Calculated properties

| crystal | case | theory | remark | initial-state O 1s core-level binding energy shift relative to the O average in the defect-free film [eV] | defect-induced initial-state shift in the O 1s binding energy of the same atom [eV] |
|---|---|---|---|---|---|
| low-density a-InGaZnO4 (ρ = 5.53 g/cm³) | O atom (bonded to 3 Ga; 2.67 Å from the defect) at an O vacancy holding two H (charge 0; as two H on metals; the missing O was bonded to 1 In and 2 Ga; nearest metals Ga at 1.6 Å, In at 2.2 Å, Ga at 2.5 Å, Zn at 2.9 Å and Ga at 3.6 Å) | r2SCAN | not checked against measurements; a learned potential made the glass; with the core hole its sign may differ | 0.64 | -0.12 |